Calculated properties

| Crystal | Space group | Case | Functional | Remark | Result | measured |
|---|---|---|---|---|---|---|
| Zn5S4Te | P3m1 | -1% uniaxial strain along [1-100] | GGA-PBEsol | - | energy relative to the unstrained cell 0.569 meV/atom; uniaxial stress, positive in tension -0.869 GPa | - |
| Al2NbNi | P4/mmm | - | DFT-LDA | - | density of states within about 0.2 eV of the Fermi level 0.545 states/eV per atom; mean Fermi velocity 4.135 10⁵ m/s | - |
| NiPt2Fe | P4/mmm | +0.5% biaxial strain in the (001) plane | DFT-LDA | - | density of states within about 0.2 eV of the Fermi level 1.074 states/eV per atom; mean Fermi velocity 2.844 10⁵ m/s; spin polarisation near the Fermi level -54.24 %; largest spin moment on one atom 2.947 μB; energy relative to the unstrained cell 0.619 meV/atom; mean in-plane stress, positive in tension 1.651 GPa | - |
| BAl3P3As | Pmm2 | - | PET-OMAD-S (machine-learned potential) | - | formation energy -0.31 eV/atom | - |
| ZnTaHf | Fmmm | - | r²SCAN | - | calculated band gap 0.00 eV | - |
| In3BP3Sb | Amm2 | - | PET-OMat-S (machine-learned potential) | - | shear modulus (Hill average) 33.19 GPa; Young's modulus (Hill average) 84.41 GPa; Poisson's ratio (Hill average) 0.272; Vickers hardness (empirical estimate) 5.012 GPa; longitudinal speed of sound in a polycrystal 4.663 km/s; transverse speed of sound in a polycrystal 2.611 km/s | - |
| ordered Cd0.6Zn0.4Te | R3m | - | r²SCAN | without LO-TO splitting | highest zone-center phonon 185 cm-1 | - |
| MgSiO3 post-perovskite | Cmcm | -2% uniaxial strain along [010] | GGA-PBEsol | - | calculated smallest direct gap 5.097 eV | unstrained MgSiO3 (enstatite, Pbca): band gap = 8.8 eV (300 K, normal-incidence specular reflectance) |